Ru transport along the Σ5 (001) twist grain boundary in fcc Rh / DFT-PBEsol (remark: the same calculation in r2SCAN missed its lab check; may depend on the cell's width) / energy barrier for Ru interstitial or interstitialcy migration along [310]: 0.60 eV / energy barrier for Ru interstitial or interstitialcy migration along [-130]: 0.60 eV
non-crystalline ZrO2 layer over a non-crystalline SiO2 underlayer, O atom (bonded to 1 Si at 1.63 Å and 2 Zr at 2.12 to 2.19 Å; 5.0 Å from the defect's centre; 0.1 Å into the amorphous ZrO2 from the interface) at an O vacancy (charge 0; 2.8 Å into the amorphous ZrO2 from the interface) in a stack / DFT-HSE06 (remark: one small model of the interface; includes a wider rearrangement of the stack; atoms move off their sites) / ground-state IAO charge of O: -0.84 e
Ga interstitial near the interface of noncrystalline SiO2 on noncrystalline InGaZnO4 (model 2), 0.9 Å from interface 2 on the a-InGaZnO4 side, q = +3: 5 O neighbours, q = +1: 3 O + 1 Si neighbours / DFT-r2SCAN (remark: one site in one model; includes a wider rearrangement of the stack; not converged with the cell's size; an unsure charge correction; its depth differs with its charge; the same calculation in HSE06 missed its lab check) / spacing of the (q/q−1) and (q+1/q) charge transition levels, U_eff = ε(q/q−1) − ε(q+1/q), at q = +2: -3.77 eV
hydroxylated monoclinic HfO2 (-111) with terminal and bridging OH densities of 2.3 and 2.3 nm⁻², one impact of a neutral 25 eV Ar atom, incident along the normal, aimed at a point 0.1 Å from the highest Hf atom, on a line that passes 1.78 Å from O 0.7 Å below the top and 0.10 Å from Hf 1.7 Å below the top, slab at 0 K / r²SCAN molecular dynamics (remark: the total energy wasn't well conserved; one trajectory, not a mean) / maximum O recoil energy in the slab: 2.24 eV / maximum Hf recoil energy in the slab: 11.18 eV / maximum H recoil energy in the slab: 0.47 eV